First-principles data

TiCpCl3 adsorbed on Si-terminated C49-TiSi2(021) (axes a < c < b) | detailed balance with unit sticking on optB88-vdW//rev-vdW-DF2 (remark: the same calculation in rev-vdW-DF2 missed its lab check on binding energies) | log10 of the rate constant for desorption in s⁻¹ at 200 °C 12.1 | log10 of the rate constant for desorption in s⁻¹ at 300 °C 12.9 | log10 of the rate constant for desorption in s⁻¹ at 400 °C 13.5
dmbd adsorbed on Ru(10-15), dmbd: 2,3-dimethylbutadiene | detailed balance with unit sticking on RPBE//rev-vdW-DF2 (remark: the same calculation in rev-vdW-DF2 missed its lab check on binding energies) | log10 of the rate constant for desorption in s⁻¹ at 200 °C 0.5 | log10 of the rate constant for desorption in s⁻¹ at 300 °C 3.5 | log10 of the rate constant for desorption in s⁻¹ at 400 °C 5.6
surface-bound WCl$_5$ on silicon-terminated tetragonal WSi$_2$(112) | detailed balance with unit sticking on optB88-vdW//rev-vdW-DF2 (remark: the same calculation in rev-vdW-DF2 missed its lab check on binding energies) | log10 of the rate constant for desorption in s⁻¹ at 200 °C -11.7 | log10 of the rate constant for desorption in s⁻¹ at 300 °C -6.5 | log10 of the rate constant for desorption in s⁻¹ at 400 °C -2.9
CH3NC(CH3)NCH2 adsorbed on Co/Si-terminated CoSi(100) | detailed balance with unit sticking on r²SCAN+rVV10//rev-vdW-DF2 (remark: the same calculation in rev-vdW-DF2 missed its lab check on binding energies; the slab's lower magnetic state isn't used) | log10 of the rate constant for desorption in s⁻¹ at 200 °C -16.1 | log10 of the rate constant for desorption in s⁻¹ at 300 °C -9.9 | log10 of the rate constant for desorption in s⁻¹ at 400 °C -5.6
CH2CHCHCH2 adsorbed on Si-terminated tetragonal MoSi2(112) | detailed balance with unit sticking on RPBE//rev-vdW-DF2 (remark: the same calculation in rev-vdW-DF2 missed its lab check on binding energies) | log10 of the rate constant for desorption in s⁻¹ at 200 °C 3.8 | log10 of the rate constant for desorption in s⁻¹ at 300 °C 6.3 | log10 of the rate constant for desorption in s⁻¹ at 400 °C 8.1
SiH$_2$I$_2$ adsorbed on the Si-terminated TiSi(210) surface (b < c < a) | detailed balance with unit sticking on optB88-vdW//rev-vdW-DF2 (remark: the same calculation in rev-vdW-DF2 missed its lab check on binding energies; some starts fell apart, so it may be short-lived) | log10 of the rate constant for desorption in s⁻¹ at 200 °C -3.9 | log10 of the rate constant for desorption in s⁻¹ at 300 °C -0.3 | log10 of the rate constant for desorption in s⁻¹ at 400 °C 2.2
RhCl(PF3)2 adsorbed on Si-terminated MnP-type RhSi(011) (axes b < a < c) | detailed balance with unit sticking on r²SCAN+rVV10//rev-vdW-DF2 (remark: the same calculation in rev-vdW-DF2 missed its lab check on binding energies) | log10 of the rate constant for desorption in s⁻¹ at 200 °C -25.3 | log10 of the rate constant for desorption in s⁻¹ at 300 °C -17.8 | log10 of the rate constant for desorption in s⁻¹ at 400 °C -12.6
Ni(CH$_2$CHCH$_2$)$_2$(ads) on NiAl(110) with Al/Ni termination | detailed balance with unit sticking on r²SCAN+rVV10//rev-vdW-DF2 (remark: the same calculation in rev-vdW-DF2 missed its lab check on binding energies) | log10 of the rate constant for desorption in s⁻¹ at 200 °C 6.4 | log10 of the rate constant for desorption in s⁻¹ at 300 °C 8.3 | log10 of the rate constant for desorption in s⁻¹ at 400 °C 9.7
Rh(EtCp)(chd) adsorbed on Rh(111), chd: 1,3-cyclohexadiene | detailed balance with unit sticking on optB88-vdW//rev-vdW-DF2 (remark: the same calculation in rev-vdW-DF2 missed its lab check on binding energies) | log10 of the rate constant for desorption in s⁻¹ at 200 °C 1.6 | log10 of the rate constant for desorption in s⁻¹ at 300 °C 4.4 | log10 of the rate constant for desorption in s⁻¹ at 400 °C 6.3
SiHF3 adsorbed on Si-terminated CoSi2(111) | detailed balance with unit sticking on optB88-vdW//rev-vdW-DF2 (remark: the same calculation in rev-vdW-DF2 missed its lab check on binding energies) | log10 of the rate constant for desorption in s⁻¹ at 200 °C 12.8 | log10 of the rate constant for desorption in s⁻¹ at 300 °C 13.1 | log10 of the rate constant for desorption in s⁻¹ at 400 °C 13.2
SiF2 adsorbed on Ni/Si-terminated NiSi(010) (axes b < a < c) | detailed balance with unit sticking on RPBE//rev-vdW-DF2 (remark: the same calculation in rev-vdW-DF2 missed its lab check on binding energies; some starts fell apart, so it may be short-lived) | log10 of the rate constant for desorption in s⁻¹ at 200 °C -0.8 | log10 of the rate constant for desorption in s⁻¹ at 300 °C 2.3 | log10 of the rate constant for desorption in s⁻¹ at 400 °C 4.4
HF adsorbed on θ-CuAl$_2$(001) with Al termination | detailed balance with unit sticking on rev-vdW-DF2 (remark: this method missed its lab check on binding energies; some starts fell apart, so it may be short-lived) | log10 of the rate constant for desorption in s⁻¹ at 200 °C 12.2 | log10 of the rate constant for desorption in s⁻¹ at 300 °C 12.5 | log10 of the rate constant for desorption in s⁻¹ at 400 °C 12.7
HN(CH3)2 adsorbed on W(110) | detailed balance with unit sticking on r²SCAN+rVV10//rev-vdW-DF2 (remark: the same calculation in rev-vdW-DF2 missed its lab check on binding energies) | log10 of the rate constant for desorption in s⁻¹ at 200 °C 1.2 | log10 of the rate constant for desorption in s⁻¹ at 300 °C 3.9 | log10 of the rate constant for desorption in s⁻¹ at 400 °C 5.8
cyclo[CH$_2$CH$_2$CH$_2$CH$_2$CHCH] surface species on molybdenum (321) | detailed balance with unit sticking on rev-vdW-DF2 (remark: this method missed its lab check on binding energies) | log10 of the rate constant for desorption in s⁻¹ at 200 °C -3.1 | log10 of the rate constant for desorption in s⁻¹ at 300 °C 0.5 | log10 of the rate constant for desorption in s⁻¹ at 400 °C 3.0
HI(ads) on RhAl(110) with Al/Rh termination | detailed balance with unit sticking on rev-vdW-DF2 (remark: this method missed its lab check on binding energies; some starts fell apart, so it may be short-lived) | log10 of the rate constant for desorption in s⁻¹ at 200 °C 8.3 | log10 of the rate constant for desorption in s⁻¹ at 300 °C 9.4 | log10 of the rate constant for desorption in s⁻¹ at 400 °C 10.1
SiI$_4$ on Si-terminated Mo$_3$Si(110) | detailed balance with unit sticking on optB88-vdW//rev-vdW-DF2 (remark: the same calculation in rev-vdW-DF2 missed its lab check on binding energies; some starts fell apart, so it may be short-lived) | log10 of the rate constant for desorption in s⁻¹ at 200 °C -9.3 | log10 of the rate constant for desorption in s⁻¹ at 300 °C -4.8 | log10 of the rate constant for desorption in s⁻¹ at 400 °C -1.6
CH3 adsorbed on Pt(111) | detailed balance with unit sticking on optB88-vdW//rev-vdW-DF2 (remark: the same calculation in rev-vdW-DF2 missed its lab check on binding energies) | log10 of the rate constant for desorption in s⁻¹ at 200 °C -6.9 | log10 of the rate constant for desorption in s⁻¹ at 300 °C -3.0 | log10 of the rate constant for desorption in s⁻¹ at 400 °C -0.3
cyclic fragment cyclo[CH(CH$_2$CH$_3$)CH$_2$CH$_2$CH$_2$CH$_2$] on Ru/Si-terminated RuSi(110) with CsCl-type structure | detailed balance with unit sticking on r²SCAN+rVV10//rev-vdW-DF2 (remark: the same calculation in rev-vdW-DF2 missed its lab check on binding energies) | log10 of the rate constant for desorption in s⁻¹ at 200 °C 8.0 | log10 of the rate constant for desorption in s⁻¹ at 300 °C 9.6 | log10 of the rate constant for desorption in s⁻¹ at 400 °C 10.7
SiHI3 adsorbed on Ni-terminated δ-Ni2Si(100) (axes b < a < c) | detailed balance with unit sticking on RPBE//rev-vdW-DF2 (remark: the same calculation in rev-vdW-DF2 missed its lab check on binding energies; some starts fell apart, so it may be short-lived) | log10 of the rate constant for desorption in s⁻¹ at 200 °C 5.9 | log10 of the rate constant for desorption in s⁻¹ at 300 °C 7.8 | log10 of the rate constant for desorption in s⁻¹ at 400 °C 9.1
N2 adsorbed on Si-terminated TaSi2(10-12) | detailed balance with unit sticking on rev-vdW-DF2 (remark: this method missed its lab check on binding energies) | log10 of the rate constant for desorption in s⁻¹ at 200 °C 11.8 | log10 of the rate constant for desorption in s⁻¹ at 300 °C 12.4 | log10 of the rate constant for desorption in s⁻¹ at 400 °C 12.8
Cu(iPr-amd) adsorbed on Cu(111), iPr-amd: N,N'-diisopropylacetamidinate | detailed balance with unit sticking on optB88-vdW//rev-vdW-DF2 (remark: the same calculation in rev-vdW-DF2 missed its lab check on binding energies) | log10 of the rate constant for desorption in s⁻¹ at 200 °C -13.0 | log10 of the rate constant for desorption in s⁻¹ at 300 °C -7.4 | log10 of the rate constant for desorption in s⁻¹ at 400 °C -3.5
AlH2I adsorbed on Al/Ir-terminated IrAl(110) | detailed balance with unit sticking on rev-vdW-DF2 (remark: this method missed its lab check on binding energies; a bond is so stretched that an adsorbate may be little more than its pieces) | log10 of the rate constant for desorption in s⁻¹ at 200 °C -21.5 | log10 of the rate constant for desorption in s⁻¹ at 300 °C -14.8 | log10 of the rate constant for desorption in s⁻¹ at 400 °C -10.2
HI adsorbed on Al/Sc-terminated Al3Sc(111) | detailed balance with unit sticking on RPBE//rev-vdW-DF2 (remark: the same calculation in rev-vdW-DF2 missed its lab check on binding energies) | log10 of the rate constant for desorption in s⁻¹ at 200 °C 13.9 | log10 of the rate constant for desorption in s⁻¹ at 300 °C 13.9 | log10 of the rate constant for desorption in s⁻¹ at 400 °C 14.0
AlBr$_3$* on γ-TiAl(110) with Al termination | detailed balance with unit sticking on RPBE//rev-vdW-DF2 (remark: the same calculation in rev-vdW-DF2 missed its lab check on binding energies) | log10 of the rate constant for desorption in s⁻¹ at 200 °C 4.2 | log10 of the rate constant for desorption in s⁻¹ at 300 °C 6.3 | log10 of the rate constant for desorption in s⁻¹ at 400 °C 7.8